First-principles data

When monoclinic Bi₂NaLiS₄ in P2/m is calculated with PET-MAD-S 1.6 (machine-learned potential), the shear modulus (Hill average) is 26.33 GPa, the Young's modulus (Hill average) is 65.94 GPa, the Poisson's ratio (Hill average) is 0.252, the longitudinal speed of sound in a polycrystal is 3.894 km/s, the transverse speed of sound in a polycrystal is 2.241 km/s and the elastic Debye temperature is 261.2 K.
When trigonal Pt₄VSi₅ in P3m1 (+2.4% biaxial strain in (0001), no Poisson relaxation) is calculated with PBEsol, the theoretical band gap is 0.00 eV.
We ran AM05 on cubic GaYF₆ in Fm-3m and found that its bulk modulus is 89 GPa.
When triclinic Al₂In₂Cu₄S₆TeSe in P1 (under 1 GPa) is calculated with PBEsol, the electron effective mass is 0.13 electron masses.
Experiment gives unstrained Ni4Mo (D1a, I4/m) a = 5.73, c = 3.57 Å. We ran r2SCAN on tetragonal Ni₄Mo in I4/m (under uniaxial strain of +1.5% in the [110] direction) and found that its lattice constant c is 3.494 Å, its density is 9.636 g/cm³, its mean distance to the nearest neighbour is 2.496 Å, its shortest distance from Mo to its first shell of neighbours is 2.508 Å, its longest distance from Mo to its first shell of neighbours is 2.567 Å and its mean transverse strain is -0.508 %.
We ran r²SCAN+SOC on HfRuGe in Pnma (+1% biaxial strain in the (100) plane, other dimensions held) and found that its density of states within about 0.4 eV of the Fermi level is 0.341 states/eV per atom.
When trigonal GaAlHf₆N in P3m1 is calculated with PBEsol, the formation energy is -0.62 eV per atom.
We ran r²SCAN-L on tetragonal Ru₂BaAsP in I4mm and found that its volume is 20.8 Å³ per atom.
We ran PET-OMAD-S (machine-learned potential) on rhombohedral Pb₃Si₁₃ in R3m (under uniaxial strain of +1.5% in the [0001] direction) and found that its volume is 23.3 Å³ per atom.
We ran r²SCAN+D4 on triclinic C₈H₁₀N₁₄O₄ in P-1 and found that its theoretical band gap is 2.19 eV.
When tetragonal Al₈Fe₄Gd in I4/mmm is calculated with PBE+U, the volume is 14.7 Å³ per atom.
We ran PET-OMat-S (machine-learned potential) on orthorhombic RhTiP in Pnma and found that its shear modulus (Hill average) is 89.12 GPa, its Young's modulus (Hill average) is 233.2 GPa, its Poisson's ratio (Hill average) is 0.308, its longitudinal speed of sound in a polycrystal is 6.653 km/s, its transverse speed of sound in a polycrystal is 3.504 km/s and its elastic Debye temperature is 485.6 K.
We ran PBEsol on orthorhombic GaIn₂P₃ in Immm and found that its formation energy is -0.01 eV per atom.
When hexagonal Sn₂GaFe₃ in P6/mmm is calculated with WC (remark: not the ground state), the formation energy is -0.11 eV per atom.
When trigonal Zn₆TeS₅ in P31m is calculated with LDA, the theoretical smallest direct gap is 1.922 eV.
When tetragonal InCs₂I₅ in P4/mmm is calculated with PET-OMat-S (machine-learned potential), the volume is 54.3 Å³ per atom.